DFT results

r2SCAN run on Cu₆PS₅Br in R3c finished: elastic shear modulus = 31.3 GPa, Young's modulus = 82.5 GPa, ν = 0.32, mass per unit volume = 4.82 g/cm³, hydrostatic bulk modulus = 75.2 GPa, Ranganathan–Ostoja-Starzewski anisotropy index = 0.12 [experimental value: Cu6PS5Br (F-43m): density = 4.68 g/cm³ (298 K)]